Computed values

Q: What does HISS+SOC give for Bi1 C1 Pb1 Sc4 (space group Cmcm, #63) (remark: doubtful: it includes the strain energy of another functional's geometry)?
A: The energy of mixing from Sc4CPb2 and Sc4CBi2 in the I4/mmm structure is -3.989 meV/atom.